Computed values

compound, theory, remark, result
I4/mmm MoSi₂ (001)/Pmn2₁ Te₂SO₇ (010) Schottky contact, r²SCAN+rVV10 with HSE06 band edges, this method failed a lab check: a barrier's change between two metals on one substrate, electron barrier 0.40 eV; hole barrier 4.42 eV
Ag (111) deposited on ZnF₂ (100) (rutile structure), r²SCAN+rVV10 with HSE06 band edges, -, electron barrier 0.89 eV